Computed values

α-MnS (space group Fm-3m), (001) surface, 20.4 Å film
functional: PBE
remark: not the ground state
density of states within about 0.2 eV of the Fermi level: 0.462 states/eV per atom
spin polarisation near the Fermi level: -4.18 %
largest spin moment on one atom: 4.131 μB